Computed values

## ordered Hf₀.₅Ti₀.₅S₂ (space group P3̄m1), +2% (0001) biaxial strain
PBE+D3(BJ) results
energy relative to the unstrained cell: 7.520 meV/atom
mean in-plane stress, positive in tension: 3.183 GPa